First-principles data

We ran PBE0-D3(BJ) on gaseous [ZnMe(SH)]2 and found that its molecular dipole is 0.78 D, its HOMO level is -7.18 eV, its calculated HOMO–LUMO gap is 6.24 eV, its E_ZPVE is 237.2 kJ mol⁻¹, its standard molar entropy at 298 K is 483 J/(mol K) and its harmonic frequency of the strongest IR band is 565 cm⁻¹.

We ran PBE0-D3(BJ) on gaseous Al(NMe2) and found that its molecular dipole is 1.20 D, its HOMO level is -6.14 eV, its calculated HOMO–LUMO gap is 4.86 eV, its E_ZPVE is 213.4 kJ mol⁻¹, its standard molar entropy at 298 K is 304 J/(mol K) and its harmonic frequency of the strongest IR band is 2976 cm⁻¹.

When gaseous InF(OH)2 is calculated with PBE0-D3(BJ), the molecular dipole is 0.11 D, the HOMO level is -9.16 eV, the calculated HOMO–LUMO gap is 6.73 eV, the E_ZPVE is 73.7 kJ mol⁻¹, the standard molar entropy at 298 K is 331 J/(mol K) and the harmonic frequency of the strongest IR band is 312 cm⁻¹.

When gaseous AsMe2I is calculated with PBE0-D3(BJ), the molecular dipole is 2.65 D, the HOMO level is -6.86 eV, the calculated HOMO–LUMO gap is 5.32 eV, the E_ZPVE is 196.1 kJ mol⁻¹, the standard molar entropy at 298 K is 360 J/(mol K) and the harmonic frequency of the strongest IR band is 842 cm⁻¹.

We ran ωB97X-D3(BJ) on gaseous Co(CH3O)(CO)2 and found that its μ_tot is 2.16 D.

We ran PBE0-D3(BJ) on gaseous H2 and found that its magnitude of the electric dipole moment, μ is 0.00 D, its HOMO energy is -11.97 eV, its calculated HOMO-LUMO gap is 12.27 eV, its zero-point energy, E_ZPE is 26.3 kJ mol⁻¹ and its standard molar entropy at 298 K is 130 J/(mol K).

We ran scalar-relativistic r2SCAN on a pair of neutral Kr and Cs atoms in vacuum (lowest state found, a positive value means Cs is the positive end of the dipole) and found that its dipole moment function μ(R) at R = 0.3 Å is -3.42 D, its dipole moment function μ(R) at R = 0.35 Å is -3.77 D, its dipole moment function μ(R) at R = 0.4 Å is -2.80 D, its dipole moment function μ(R) at R = 0.45 Å is 0.23 D, its dipole moment function μ(R) at R = 0.5 Å is -0.40 D and its dipole moment function μ(R) at R = 0.6 Å is -1.00 D.

When gaseous SiCl2(NCMe) (NCMe: acetonitrile) is calculated with PBE0-D3(BJ), the molecular dipole is 8.78 D, the HOMO level is -6.18 eV, the calculated HOMO–LUMO gap is 4.87 eV, the E_ZPVE is 131.2 kJ mol⁻¹, the standard molar entropy at 298 K is 390 J/(mol K) and the harmonic frequency of the strongest IR band is 462 cm⁻¹.

We ran PBE0-D3(BJ) on gaseous MoOCl and found that its magnitude of the electric dipole moment, μ is 1.53 D, its HOMO energy is -6.41 eV, its calculated HOMO-LUMO gap is 3.37 eV, its zero-point energy, E_ZPE is 9.4 kJ mol⁻¹ and its standard molar entropy at 298 K is 301 J/(mol K).

When gaseous SiPhCl2 (name: dichloro(phenyl)silicon) is calculated with ωB97M-V without VV10//ωB97X-D3(BJ), the μ_tot is 2.52 D.

When gaseous [BCl2I]2 is calculated with PBE0-D3(BJ), the molecular dipole is 0.02 D, the HOMO level is -7.90 eV, the calculated HOMO–LUMO gap is 5.79 eV, the E_ZPVE is 36.6 kJ mol⁻¹, the standard molar entropy at 298 K is 484 J/(mol K) and the harmonic frequency of the strongest IR band is 845 cm⁻¹.

We ran scalar-relativistic r2SCAN on a pair of neutral Li and In atoms in vacuum (lowest state found, a positive value means In is the positive end of the dipole) and found that its dipole moment function μ(R) at R = 0.1 Å is -0.48 D, its dipole moment function μ(R) at R = 0.125 Å is -0.54 D, its dipole moment function μ(R) at R = 0.15 Å is -0.57 D, its dipole moment function μ(R) at R = 0.2 Å is -0.51 D, its dipole moment function μ(R) at R = 0.25 Å is -0.57 D and its dipole moment function μ(R) at R = 0.3 Å is -0.66 D.

When gaseous GeMeEt (name: ethyl(methyl)germanium) is calculated with ωB97M-V without VV10//ωB97X-D3(BJ), the μ_tot is 0.79 D.

We ran rev-vdW-DF2 on gaseous W(C4H6)(CO)4 (C4H6 has SMILES C=CC=C) (from the crystal with space group P-1, 2 formula units per primitive cell, hypothetical packing copied from the Cr analogue) and found that its total dipole moment μ_tot is 4.32 D, its lowest harmonic vibrational frequency is 50 cm⁻¹ and its d_avg(W–C) is 2.195 angstrom.

We ran PBE0-D3(BJ) on gaseous ZrCp2Me2 and found that its molecular dipole is 1.80 D, its HOMO level is -6.81 eV, its calculated HOMO–LUMO gap is 5.77 eV, its E_ZPVE is 627.3 kJ mol⁻¹, its standard molar entropy at 298 K is 487 J/(mol K) and its harmonic frequency of the strongest IR band is 819 cm⁻¹.

When gaseous HfCl3(Me-amd) (name: trichloro(N,N'-dimethylacetamidinato)hafnium) is calculated with ωB97M-V without VV10//ωB97X-D3(BJ), the μ_tot is 7.08 D.

When gaseous SnCl2(C2H4) is calculated with PBE0-D3(BJ), the molecular dipole is 4.10 D, the HOMO level is -7.47 eV, the calculated HOMO–LUMO gap is 5.27 eV, the E_ZPVE is 144.1 kJ mol⁻¹, the standard molar entropy at 298 K is 400 J/(mol K) and the harmonic frequency of the strongest IR band is 1034 cm⁻¹.

When a pair of neutral Ar and Ge atoms in vacuum (lowest state found, a positive value means Ge is the positive end of the dipole) is calculated with scalar-relativistic r2SCAN, the dipole moment function μ(R) at R = 1.8 Å is -3.82 D, the dipole moment function μ(R) at R = 2 Å is -3.16 D, the dipole moment function μ(R) at R = 2.2 Å is -2.51 D, the dipole moment function μ(R) at R = 2.4 Å is -1.92 D, the dipole moment function μ(R) at R = 2.6 Å is -1.43 D and the dipole moment function μ(R) at R = 2.8 Å is -1.04 D.

When gaseous Cu(iPr-amd) (iPr-amd: N,N'-diisopropylacetamidinate) is calculated with ωB97X-D3(BJ), the μ_tot is 0.46 D.

When gaseous Al(SiH3)Cl2 is calculated with PBE0-D3(BJ), the molecular dipole is 1.55 D, the HOMO level is -8.33 eV, the calculated HOMO–LUMO gap is 6.43 eV, the E_ZPVE is 72.5 kJ mol⁻¹, the standard molar entropy at 298 K is 348 J/(mol K) and the harmonic frequency of the strongest IR band is 848 cm⁻¹.

When gaseous LaCl is calculated with PBE0-D3(BJ) (remark: a ground state's spin is unsure), the molecular dipole is 3.88 D, the HOMO level is -4.20 eV, the calculated HOMO–LUMO gap is 2.44 eV, the E_ZPVE is 2.0 kJ mol⁻¹, the standard molar entropy at 298 K is 257 J/(mol K) and the harmonic frequency of the strongest IR band is 327 cm⁻¹.

We ran PBE0-D3(BJ) on gaseous BMe3(PH3) and found that its molecular dipole is 3.33 D, its HOMO level is -7.82 eV, its calculated HOMO–LUMO gap is 7.32 eV, its E_ZPVE is 372.5 kJ mol⁻¹, its standard molar entropy at 298 K is 366 J/(mol K) and its harmonic frequency of the strongest IR band is 959 cm⁻¹.

We ran PBE0-D3(BJ) on gaseous [Sc(NCO)3]2 and found that its molecular dipole is 0.13 D, its HOMO level is -8.83 eV, its calculated HOMO–LUMO gap is 5.80 eV, its E_ZPVE is 214.0 kJ mol⁻¹, its standard molar entropy at 298 K is 686 J/(mol K) and its harmonic frequency of the strongest IR band is 2319 cm⁻¹.

When gaseous CoH(OSiF(OSiH3)2)Cp(CO) is calculated with ωB97X-D3(BJ) (remark: a species has a lower, rearranged form), the μ_tot is 6.07 D.